Computed values

r2SCAN predicts that trigonal PNSe [P32] has a formation enthalpy of -0.01 eV per atom.
WC gives rhombohedral LaAgZn2 [R-3m] (remark: doubtful: it includes the strain energy of another functional's geometry) a formation enthalpy of -0.24 eV per atom.
r2SCAN+D3(BJ) predicts that tetragonal BeZn3S4 [P-4m2] has a formation enthalpy of -1.07 eV per atom.
BEEF-vdW gives monoclinic Ga3AlPBiAs2 [Pm] a formation enthalpy of -0.25 eV per atom.
LDA predicts that tetragonal Rh5CuAl4 [P4/mmm] (remark: doubtful: it includes the strain energy of another functional's geometry) has a formation enthalpy of -0.89 eV per atom.
PET-OMat-S+D3(BJ) (machine-learned potential) predicts that rhombohedral Ag2HfI6 [R-3] has a formation enthalpy of -0.86 eV per atom.
rev-vdW-DF2 predicts that Ag2In2S3Se [C2] (remark: doubtful: it includes the strain energy of another functional's geometry) has a formation enthalpy of -0.45 eV per atom.
r2SCAN+rVV10 predicts that rhombohedral Ni3SeO5 [R3] has a formation enthalpy of -0.66 eV per atom.